DFT results

DFT (LDA) run on monoclinic C4H8N2O4 (C2/m, monoclinic), sheared by +3.6% between the [100] and [010] axes finished: theoretical minimum direct band gap = 2.925 eV
DFT-HSE06 run on tetragonal CuAuAl2Se4 (I-4, tetragonal), at 1 GPa finished: theoretical band gap = 1.83 eV
PET-OMat-S (machine-learned potential) run on hexagonal Ti4AuC2As (P-6m2, hexagonal), under uniaxial strain of +4.5% in the [11-20] direction finished: mean atomic volume = 13.9 Å³/atom
DFT-r2SCAN run on monoclinic Cd5Pb3S7Te (Cm, monoclinic) finished: harmonic average of the effective mass of holes over crystal directions = 1.396 m_0, median photon energy hν for optical transitions = 4.884 eV
HSE06+BSE run on Mg7MnO8 (P4/mmm), -1% uniaxial strain along [110] finished: binding energy Eb of the lowest-energy direct exciton = 0.853 eV, reflectivity at 589 nm = 7.734 %, real refractive index (589 nm) = 1.770
DFT-PBEsol run on Co2AuCu2In (P3m1), at 16 GPa finished: average DOS within approximately ±0.2 eV of the Fermi level = 0.983 states/eV per atom, electron spin polarization in an energy window around EF = -53.50 %, max. atomic spin moment ms = 0.928 μB
DFT-HSE06 run on tetragonal BaZrP2 (P4/nmm, tetragonal) finished: theoretical band gap = 0.00 eV
DFT-PBEsol run on tetragonal Nb2TiMo (P4/mmm, tetragonal), under uniaxial strain of +1% in the [001] direction finished: mean atomic volume = 16.6 Å³/atom
DFT-r2SCAN run on orthorhombic Pb2CdS2Se (Imm2, orthorhombic) finished: mean atomic volume = 25.5 Å³/atom
HSE06+D3(BJ) run on rhombohedral C6H18B3Cl6N3Si3 (R3c, rhombohedral) finished: theoretical band gap = 6.73 eV
HSE06+D3 run on rhombohedral Hf2PtSe6 (R-3, rhombohedral) finished: theoretical band gap = 1.35 eV
DFT-HSE06 run on orthorhombic CrBrI2 (Ama2, orthorhombic) (remark: not the ground state) finished: max. atomic spin moment ms = 3.149 μB